First-principles data

We ran r2SCAN+rVV10 on monoclinic BiGeNaS$_3$ [P2$_1$/m] and found that its calculated least direct gap with spin-orbit coupling is 1.23 eV.